r2SCAN on HSE06 geometries predicts that N on the O site paired with Si on the In site (N_O–Si_In) in bixbyite indium(III) oxide (Ia-3, cubic) (charge +3, spin 1/2, on the In site with 6 O at a mean 2.19 Å, about C1 symmetry, nucleus: In with 5 O at 2.09 to 2.31 Å, 3.56 Å from the atom with the most spin) (remark: the sign means little, as η is near 1) has a NQCC of ¹¹⁵In of 206 MHz. r2SCAN on HSE06 geometries predicts that Re on the Ga site (Re_Ga) in InGaZnO4 (IGZO) (P2/m, monoclinic) (Ga and Zn ordered in rows, charge +3, spin 1/2, about Cs symmetry, nucleus: In with 6 O at 2.14 to 2.38 Å, 3.74 Å from the atom with the most spin) has a NQCC of ¹¹⁵In of 226 MHz and a Voronoi spin population of the atom of 0.006 electrons.